Within HISS, the (100) surface of Ti5In2Bi [I4/mmm] (6.3 Å film) is found to have a density of states within about 0.2 eV of the Fermi level of 0.670 states/eV per atom. Within DFT-HSE06, the (001) surface of Hf2NiC [Cmcm] (6.7 Å film) is found to have a density of states within about 0.2 eV of the Fermi level of 0.262 states/eV per atom. Within DFT-HSE06, the Ag3Au4La2(001) surface [Fmmm] (21.7 Å film) is found to have a density of states within about 0.2 eV of the Fermi level of 0.406 states/eV per atom. the Al2CNTa4(11-20) surface [P-3m1] (7.5 Å film) was studied in DFT-PBEsol, where its density of states within about 0.2 eV of the Fermi level equals 0.602 states/eV per atom. Within HSEsol, Ir3Ni [Pmmm] is found to have a density of states within about 0.2 eV of the Fermi level of 0.829 states/eV per atom and a mean Fermi velocity of 4.630 10⁵ m/s. the Cu2Pt(001) surface [I4_1/amd] (5.6 Å film) was studied in r2SCAN+SOC, where its density of states within about 0.2 eV of the Fermi level equals 0.660 states/eV per atom. The (001) surface of Ba2LaO3 [Immm] (11.5 Å film) was studied in DFT-r2SCAN, where its density of states within about 0.2 eV of the Fermi level equals 0.337 states/eV per atom. the BaCo2N2(101) surface [I4/mcm] (10.0 Å film) was studied in DFT-HSE06, where its density of states within about 0.2 eV of the Fermi level equals 0.235 states/eV per atom. Ni4Ti [I4/m] was studied in DFT-r2SCAN, where its density of states within about 0.2 eV of the Fermi level equals 1.242 states/eV per atom. Within r2SCAN+SOC, GeTe2Y3 [Immm] is found to have a density of states within about 0.2 eV of the Fermi level of 0.321 states/eV per atom. Within r2SCAN+SOC, the (100) surface of Ir3RhIn4 [I4/mmm] (11.4 Å film) is found to have a density of states within about 0.2 eV of the Fermi level of 0.410 states/eV per atom. Within DFT-PBEsol, the (100) surface of PdAg5 [Cmmm] (6.1 Å film) is found to have a density of states within about 0.2 eV of the Fermi level of 0.316 states/eV per atom. Within r2SCAN+SOC, Hf3PtAl3Ge2 [P-62m] is found to have a density of states within about 0.2 eV of the Fermi level of 0.553 states/eV per atom. the Ga2Mg6N(111) surface [Fm-3m] (5.0 Å film) was studied in DFT-r2SCAN (remark: doubtful), where its density of states within about 0.2 eV of the Fermi level equals 0.458 states/eV per atom. Within DFT-HSE06, MgLa3Pt2AuIn2 [Amm2] is found to have a density of states within about 0.2 eV of the Fermi level of 0.580 states/eV per atom. Within DFT-HSE06, a (10-11)-oriented film of Fe3GeSn (about 8 Å thick (on the ordered crystal's own axes), with Co for the outermost Fe) is found to have a density of states within about 0.2 eV of the Fermi level of 0.306 states/eV per atom, a spin polarisation near the Fermi level of -1.73 % and a largest spin moment on one atom of 2.935 μB. A (111)-oriented film of MoO2 (about 8 Å thick, with Se for the outermost O) was studied in WC, where its density of states within about 0.2 eV of the Fermi level equals 0.543 states/eV per atom, its spin polarisation near the Fermi level equals -5.23 % and its largest spin moment on one atom equals 1.239 μB. Within SOGGA, GeLa3Pd3 [Imm2] is found to have a density of states within about 0.2 eV of the Fermi level of 0.610 states/eV per atom. Within AM05, the AgPd5Zn4(101) surface [P4/mmm] (11.4 Å film) is found to have a density of states within about 0.2 eV of the Fermi level of 0.294 states/eV per atom. Within DFT-r2SCAN, the CuHfPdSi2(100) surface [I-4m2] (3.8 Å film) is found to have a density of states within about 0.2 eV of the Fermi level of 0.497 states/eV per atom. Within r2SCAN+rVV10, the SbScSe(110) surface [P4/nmm] (10.7 Å film) is found to have a density of states within about 0.2 eV of the Fermi level of 0.434 states/eV per atom. the Ge2Si2TaW(110) surface [P4/mmm] (11.6 Å film) was studied in HSE12s+SOC (remark: doubtful), where its density of states within about 0.2 eV of the Fermi level equals 0.465 states/eV per atom. Within DFT-HSE06, the In2Pt(101) surface [I4/mcm] (6.4 Å film) is found to have a density of states within about 0.2 eV of the Fermi level of 0.411 states/eV per atom. the SbSc2Te(11-20) surface [R-3m] (6.2 Å film) was studied in DFT-r2SCAN, where its density of states within about 0.2 eV of the Fermi level equals 0.531 states/eV per atom.